Calculated properties

α-cristobalite SiO2(101) with 4.9 single silanols per nm², band of the Si-O stretch of O bonded to Ru and Si (mixed with the motion of the slab's own bonds; one mode per cell) at the reacting site after the step O-H* + RuCp2 → O-Ru(C5H5)* + CpH, 1.6 nm² cell by r2SCAN+rVV10 (remark: not checked against measurements; the product may have lower forms) => absolute IR intensity A per cell (E-field perpendicular to the surface) 240 km/mol
clean Si(111)-2×2 with adatoms, band of the Si-Si stretch of SiH3 bonded to Si (mixed with the motion of the slab's own bonds; one mode per cell) at the reacting site after the step SiH4(g) → SiH3* + H* (at an adatom and the nearest rest atom (bare Si and bare Si)), cell covering 1.5 square nanometres by r2SCAN+rVV10 (remark: not checked against measurements; this method's intensities are noisy on Si and Ge, and weak ones by twofold or more; the product may have lower forms) => absolute IR intensity A per cell (E-field perpendicular to the surface) 0.1 km/mol